Simulation summary

At the SevenNet-0 (machine-learned potential) level, Ti2NiAl3 (space group P63/mmc) shows a volume of 15 A^3/atom.